Simulation summary

Crystal, Space group, System, Functional, Remark, Result
RbNa2NiF5, P4/mbm, -, PBE+U, -, V/N 15.1 Å^3/atom
CoNi4Si10, C2/m, +3% uniaxial strain along [010], PBE, -, DOS near EF (about ±0.4 eV) 0.243 states/eV per atom; E_strained − E_unstrained 6.055 meV/atom; uniaxial stress (tension positive) 4.547 GPa
Mg₃HgO₄, "Cmmm, No. 65", -, MACE-MPA-0 (machine-learned potential), -, heat of formation -2.08 eV per atom
W₂SeTe₃, -, "two-dimensional crystal, uniaxially strained in-plane by +3%, normal to a shortest lattice vector, remaining dimensions unchanged", PBE, doubtful, EA 3.68 eV